Simulation summary

With r2SCAN, we obtain for CdGaSbSe (R3m) (-1% biaxial strain in the (0001) plane) a computed band gap of 0.55 eV. With HSE06, we obtain for MgCdSSe (P3m1) (at 2 GPa) a computed band gap of 2.30 eV. Calculations on La2TeSeH2 (P-6m2) (on the lattice of Lu2TeSeH2) with HSE06 yield a computed band gap of 2.29 eV. With r2SCANh, we obtain for ordered Mg0.5Cd0.5O (Pmmn) a computed band gap of 2.41 eV.